Calculated properties

## 4-atom Ir cluster on TiN(111), with a full layer of O in the places of the next N, and H on one O in three, lowest in energy among the heaped or upright isomers
r2SCAN+rVV10 results
remark: an idealized termination
minimum Ir-Ir interatomic distance in the cluster: 2.32 Å
nearest-neighbour distance to surface O: 2.06 Å
sum of the Bader charges of the cluster atoms: 0.21 e
net Hirshfeld spin moment of the cluster: 6.2 μB
cluster adhesion energy referenced to the unrelaxed gas-phase cluster in its supported shape (positive means bound): 3.02 eV

## a 3-atom Ir cluster on Si(100)-(2×1), with one H on each dimer atom, lowest form found, including any reaction with the surface
r2SCAN+rVV10 results
remark: may include a change of the surface itself; it reacts with the surface, and a lower structure may well be missing
minimum Ir-Ir interatomic distance in the cluster: 2.86 Å
nearest-neighbour distance to surface H: 1.57 Å
net Hirshfeld spin moment of the cluster: 0.0 μB
cluster adhesion energy referenced to the unrelaxed gas-phase cluster in its supported shape (positive means bound): 14.64 eV

## a 3-atom Ir cluster on bare α-Al2O3(0001), lowest heaped or upright form
r2SCAN+rVV10 results
minimum Ir-Ir interatomic distance in the cluster: 2.33 Å
nearest-neighbour distance to surface O: 2.07 Å
sum of the Bader charges of the cluster atoms: -0.32 e
net Hirshfeld spin moment of the cluster: 2.9 μB
cluster adhesion energy referenced to the unrelaxed gas-phase cluster in its supported shape (positive means bound): 4.65 eV

## Ir5 cluster on a (101)-oriented α-cristobalite SiO₂ substrate with NH₂ at an areal density of 4.9 nm⁻², lowest in energy among the heaped or upright isomers
r2SCAN+rVV10 results
remark: may include a change of the surface itself; the surface is metastable, as it has a lower form
minimum Ir-Ir interatomic distance in the cluster: 2.41 Å
nearest-neighbour distance to surface N: 2.15 Å
sum of the Bader charges of the cluster atoms: -0.31 e
net Hirshfeld spin moment of the cluster: 4.8 μB
cluster adhesion energy referenced to the unrelaxed gas-phase cluster in its supported shape (positive means bound): 3.82 eV

## Ir_4 on clean TaC(100), lowest in energy among the heaped or upright isomers
r2SCAN+rVV10 results
minimum Ir-Ir interatomic distance in the cluster: 2.47 Å
nearest-neighbour distance to surface C: 1.91 Å
sum of the Bader charges of the cluster atoms: -1.61 e
net Hirshfeld spin moment of the cluster: 0.0 μB
cluster adhesion energy referenced to the unrelaxed gas-phase cluster in its supported shape (positive means bound): 14.13 eV

## Ir_2 cluster on 1L-MoTe₂, most favorable lying-down configuration
r2SCAN+rVV10 results
minimum Ir-Ir interatomic distance in the cluster: 2.50 Å
nearest-neighbour distance to surface Te: 2.48 Å
sum of the Bader charges of the cluster atoms: -0.73 e
net Hirshfeld spin moment of the cluster: 0.1 μB
cluster adhesion energy referenced to the unrelaxed gas-phase cluster in its supported shape (positive means bound): 3.75 eV

## Ir_2/Gr, most favorable lying-down configuration
r2SCAN+rVV10 results
minimum Ir-Ir interatomic distance in the cluster: 2.31 Å
nearest-neighbour distance to surface C: 2.14 Å
sum of the Bader charges of the cluster atoms: 0.20 e
net Hirshfeld spin moment of the cluster: 1.8 μB
cluster adhesion energy referenced to the unrelaxed gas-phase cluster in its supported shape (positive means bound): 1.25 eV

## Ir_4 cluster on the clean m-HfO₂(1̄11) surface, lowest in energy among the heaped or upright isomers
r2SCAN+rVV10 results
minimum Ir-Ir interatomic distance in the cluster: 2.39 Å
nearest-neighbour distance to surface O: 2.11 Å
sum of the Bader charges of the cluster atoms: -0.09 e
net Hirshfeld spin moment of the cluster: 1.8 μB
cluster adhesion energy referenced to the unrelaxed gas-phase cluster in its supported shape (positive means bound): 7.97 eV